{"compound": "rock-salt SnTe", "space_group": "Fm-3m", "system": "(001) surface, 6.3 Å film", "method": "SCAN", "remark": "doubtful: it includes the strain energy of another functional's geometry", "surface energy γ [J/m2]": 0.16}
{"compound": "ZnAl2 (10-10) surface", "space_group": "P-3m1", "system": "t_film = 14.5 Å", "method": "MACE-MPA-0 (machine-learned potential)", "surface energy γ [J/m2]": 0.78}
{"compound": "w-boron nitride (10-10) surface", "system": "t_film = 8.8 Å", "method": "PET-OMAD-S (machine-learned potential)", "surface energy γ [J/m2]": 2.26}
{"compound": "BaSrCuO3 (010) surface", "space_group": "Imm2", "system": "t_film = 8.1 Å", "method": "SevenNet-l3i5 (machine-learned potential)", "surface energy γ [J/m2]": 0.68}
{"compound": "YSc2N3", "space_group": "C2/m", "system": "(010) surface, 14.8 Å film", "method": "r²SCAN", "surface energy γ [J/m2]": 2.42}
{"compound": "delafossite CuYO2 (11-20) surface", "space_group": "R-3m", "system": "t_film = 5.3 Å", "method": "PBE", "surface energy γ [J/m2]": 1.03}
{"compound": "In2AlSb3 (11-20) surface", "space_group": "P3m1", "system": "t_film = 9.1 Å", "method": "LDA", "remark": "doubtful: it includes the strain energy of another functional's geometry", "surface energy γ [J/m2]": 0.57}
{"compound": "titanium monosilicide (TiSi)", "space_group": "Cmmm", "system": "(010) face, t_film = 4.1 Å", "method": "LDA", "surface energy γ [J/m2]": 1.38}
{"compound": "WRh3 (0001) surface", "space_group": "P63/mmc", "system": "t_film = 6.5 Å", "method": "PBE", "surface energy γ [J/m2]": 2.59}
{"compound": "ScZrCu2", "space_group": "P4/mmm", "system": "(110) surface, 9.0 Å film", "method": "MACE-MPA-0 (machine-learned potential)", "surface energy γ [J/m2]": 1.25}
{"compound": "copper chromium disulfide (CuCrS2)", "space_group": "R3m", "system": "(11-20) face, t_film = 5.2 Å", "method": "r²SCAN", "remark": "doubtful: it includes the strain energy of another functional's geometry", "surface energy γ [J/m2]": 0.81}
{"compound": "ScTaB2 (100) surface", "space_group": "Pmn21", "system": "t_film = 6.3 Å", "method": "PBEsol", "surface energy γ [J/m2]": 2.94}
{"compound": "Au2Ag", "space_group": "P-3m1", "system": "(0001) surface, 7.0 Å film", "method": "PBEsol", "surface energy γ [J/m2]": 0.86}
{"compound": "ordered Zr0.6Ti0.4C (010) surface", "space_group": "C2/m", "system": "t_film = 6.9 Å", "method": "PET-OMAD-S (machine-learned potential)", "surface energy γ [J/m2]": 1.80}
{"compound": "PdCd3 (111) surface", "space_group": "Pm-3m", "system": "t_film = 4.8 Å", "method": "vdW-DF-cx", "remark": "doubtful: it includes the strain energy of another functional's geometry", "surface energy γ [J/m2]": 0.97}
{"compound": "ordered PtGe0.5Si0.5 (110) surface", "space_group": "P4mm", "system": "t_film = 4.9 Å", "method": "MACE-MPA-0 (machine-learned potential)", "surface energy γ [J/m2]": 0.61}